First-principles data

Compound & System & Method & Shortest Rh-Si distance (adsorbate Rh, surface Si) [Å] & Shortest bond from adsorbate Rh to surface Rh [Å] & Shortest N-Si distance (adsorbate N, surface Si) [Å] & d_Rh–N of the adsorbed species [Å] & Largest C-N bond length inside the adsorbate [Å] & d(C–C) in the adsorbate [Å] \\
\hline
Rh(Me-amd) adsorbed on Si-terminated MnP-type RhSi(011) (axes b < a < c) & Me-amd: N,N'-dimethylacetamidinate & rev-vdW-DF2 & 2.28 & 2.67 & 1.82 & 2.10 & 1.47 & 1.51 \\